Computed values

Calculations on Cu3ZnPo4 (space group I-42m) with r2SCAN+rVV10 yield a contrast of the reflectance between polarisations at 633 nm of 8 points.